Computed values

## triclinic Au₂WO₄ (P1̄)
the study of doping limits (r2SCAN+rVV10, against HSE06's band edges) results
upper limit of the Fermi level under n-type doping, measured down from the CBM: 1.69 eV
Fermi-level limit for hole doping, measured upward from the top of the valence band: -1.49 eV

## NaGeTaO5 (C2/c)
the study of doping limits (r2SCAN, against HSE06's band edges) results
upper limit of the Fermi level under n-type doping, measured down from the CBM: 0.87 eV
Fermi-level limit for hole doping, measured upward from the top of the valence band: 1.75 eV

## orthorhombic Ba₄MgSi₂N₆ (Fddd)
the study of doping limits (r2SCAN+rVV10, against HSE06's band edges) results
upper limit of the Fermi level under n-type doping, measured down from the CBM: -0.15 eV
Fermi-level limit for hole doping, measured upward from the top of the valence band: 0.41 eV
larger of the n-type and p-type doping limits: 0.41 eV

## orthorhombic CuInSeS (I2₁2₁2₁)
the study of doping limits (r2SCAN, against HSE06's band edges) results
upper limit of the Fermi level under n-type doping, measured down from the CBM: -0.23 eV
Fermi-level limit for hole doping, measured upward from the top of the valence band: -0.15 eV